DFT results

Q: What does r2SCAN+rVV10 give for a free-standing (101) film of 8 cation layers cut from polar orthorhombic (Pca21) HfO2 (polar axis c, with 3 × (O replaced by NH) on each face per 36 Å² cell) (remark: not checked against measurements; it may have no barrier to the lower form; only metastable)?
A: The effective CN in cation plane 1, counted from the surface toward which the polarization points is 4.9, the effective CN in cation plane 2, counted from the surface toward which the polarization points is 6.1, the effective CN in cation plane 3, counted from the surface toward which the polarization points is 6.3, the effective CN in cation plane 4, counted from the surface toward which the polarization points is 6.2, the effective CN in cation plane 5, counted from the surface toward which the polarization points is 6.1 and the effective CN in cation plane 6, counted from the surface toward which the polarization points is 6.6.

Task: estimate the r2SCAN+rVV10 result for a free-standing (010) film of 3 cation layers cut from polar orthorhombic (Pca21) Hf0.5Zr0.5O2 (polar axis c, Hf and Zr in alternate planes, bare) (remark: not checked against measurements; it may have no barrier to the lower form; only metastable).
Answer: effective coordination number in cation layer 1, counted from the surface with the higher vacuum level 4.5, effective coordination number in cation layer 2, counted from the surface with the higher vacuum level 6.7 and effective coordination number in cation layer 3, counted from the surface with the higher vacuum level 5.4

Task: estimate the r2SCAN+rVV10 result for a slab model of the orthorhombic Pca21 ZrO2 (110) surface (free-standing, 8 cation layers) (polar axis c, bare) (remark: not checked against measurements).
Answer: effective coordination number in cation layer 1 from the surface, averaged over both faces 5.2, effective coordination number in cation layer 2 from the surface, averaged over both faces 6.6, effective coordination number in cation layer 3 from the surface, averaged over both faces 6.8 and effective coordination number in cation layer 4 from the surface, averaged over both faces 6.8

Task: estimate the r2SCAN+rVV10 result for a free-standing rutile (P42/mnm) TiO2(001) slab with 10 cation layers (2×2 cell, with 4 × (O replaced by NH) on each face per 84 Å² cell) (remark: not checked against measurements).
Answer: effective coordination number in cation layer 1 from the surface, averaged over both faces 3.8, effective coordination number in cation layer 2 from the surface, averaged over both faces 4.5, effective coordination number in cation layer 3 from the surface, averaged over both faces 5.75, effective coordination number in cation layer 4 from the surface, averaged over both faces 5.45 and effective coordination number in cation layer 5 from the surface, averaged over both faces 5.8